We ran r2SCAN+rVV10 on the band of the bend of OH bonded to Si (the higher in wavenumber of 2 such; one mode per cell) at the reacting site before the step O-SiHCl2* + H2O → O-SiHCl(OH)* + HCl (earlier: SiHCl3 binds at O-H and loses Cl as HCl) on amorphous SiO2 with 4.1 OH per nm² (1.5 nm² cell) (remark: one small patch, and a learned potential made the glass) and found that its proportion of the band due to the named motion is 79 %.
When non-polar orthorhombic (Pbcn) HfO2 with Sc on 12.5% of the cation sites and Ta on 12.5% of the cation sites (stress-free, one quasi-random Hf24Sc4Ta4O64 cell) is calculated with DFT-LDA (remark: not checked against measurements), the calculated band gap Eg (counting any defect levels) is 4.16 eV.